DFT results

Crystal, Symmetry, Theory, Volume [Å³/atom]
CaBa2Si2O7, No. 113, r²SCAN, 16.5